Computed values

[r²SCAN] Sc2AgIn intermetallic (No. 123): unscreened Drude plasma energy = 3.81 eV, minimum Drude plasma frequency over polarization directions = 3.61 eV, lowest plasmon energy = 12.01 eV, −Re(ε)/Im(ε) at a wavelength of 633 nm = 0.09, opaque-surface solar absorptance α_sol = 47 %, luminous transmittance T_lum for a 10 nm thin film = 32 %